Simulation summary

| crystal | symmetry | system | functional | remark | result |
|---|---|---|---|---|---|
| Hf2Sb | No. 139 | - | r2SCAN+rVV10 | doubtful: it includes the strain energy of another functional's geometry | formation energy -0.5 eV/atom |
| HfNi2Si2 | I4/mmm | As substituting for Si, 1 in 18 | PET-OMat-S (machine-learned potential) | - | substitution energy 0.7 eV |
| Bi2S2Se | No. 71 | - | r²SCAN | - | calculated widest gap near the Fermi level 1.061 eV; calculated gap between filled and empty levels 1.061 eV |
| In4GaPSb4 | No. 8 | neutral vacant Sb site (site 1 of 4), 30-atom cell, from the pure elements | r²SCAN | - | formation energy 2.6 eV |
| stannite CZTS | - | substitutional Ru impurity at the Cu site, 1 in 8 | BLYP | - | net spin moment of the cell 2.926 μB; largest spin moment on one atom 1.679 μB |
| Ag19PdCu12 | No. 160 | - | r2SCAN+SOC | - | density of states within about 0.4 eV of the Fermi level 0.267 states/eV per atom |
| Ca4Zn3In | No. 139 | (100) slab, 10.4 Å film | r²SCAN | - | mean distance to the nearest neighbour 3.069 Å; distance between the film's outermost nuclei 8.183 Å; shortest distance between two atoms 3.010 Å |
| CaZr4Zn5 | No. 123 | (110) slab, 9.5 Å film | r²SCAN | - | surface energy 1.5 J/m2 |
| Hf6FeCo2N6 | No. 69 | - | r²SCAN | doubtful | largest spin moment on one atom 0.872 μB |
| TiTaWRu | No. 99 | (110) slab, 13.3 Å film | HSE | - | calculated band gap 0.0 eV |
| Mg2SeI2 | No. 166 | - | r2SCAN+D3(BJ) | - | mean electron effective mass 0.44 m_e |
| La2Rh4ZnGa3 | No. 115 | neutral vacant Rh site (site 2 of 3), 30-atom cell | rev-vdW-DF2 | - | density of states within about 0.4 eV of the Fermi level 0.560 states/eV per atom |
| Y2CuGa | No. 123 | (110) slab, 7.3 Å film | HSE | - | density of states within about 0.2 eV of the Fermi level 0.563 states/eV per atom |
| Ni3GeSi | No. 187 | - | r²SCAN | - | formation energy -0.4 eV/atom |
| A15 triniobium aluminide | No. 223 | substitutional Fe impurity at the Nb site, 1 in 24 | rev-vdW-DF2 | - | density of states within about 0.4 eV of the Fermi level 1.208 states/eV per atom |
| HfTi4C5 | I4/m | neutral Hf vacancy, 40-atom cell | r²SCAN | - | density of states within about 0.4 eV of the Fermi level 0.213 states/eV per atom |
| tungsten diarsenide | No. 12 | substitutional Hf impurity at the W site, 1 in 12 | HSE | - | density of states within about 0.4 eV of the Fermi level 0.275 states/eV per atom |
| Fe4Pt | No. 87 | (110) slab, 9.2 Å film | r2SCAN+rVV10 | - | density of states within about 0.2 eV of the Fermi level 0.733 states/eV per atom; spin polarisation near the Fermi level -57.18 %; largest spin moment on one atom 3.271 μB |
| Cu4Zn2AlGa3 | No. 25 | - | GGA-PBEsol | - | calculated band gap 0.0 eV |
| HgZn4Te5 | No. 44 | - | GGA-PBEsol | - | lowest optical phonon at the zone centre (negative if imaginary) 26.54 cm⁻¹ |
| Sn5Ge11 | No. 1 | - | BEEF-vdW | - | density of states within about 0.4 eV of the Fermi level 0.095 states/eV per atom |
| Ga2Ti2O7 | No. 14 | substitutional Cd impurity at the Ga site, 1 in 8 | r²SCAN | - | net spin moment of the cell 1 μB; largest spin moment on one atom 0.566 μB |
| LaYBi2 | No. 166 | substitutional Si impurity at the Bi site, 1 in 14 | GGA-PBEsol | - | substitution energy 1.2 eV |
| Ti2TaGe2 | No. 127 | - | PET-OMAD-S (machine-learned potential) | - | volume 16 Å³/atom |